First-principles data

ScAl4BN6 (P3m1), at 3 GPa
functional: HSEsol
calculated band gap: 3.5 eV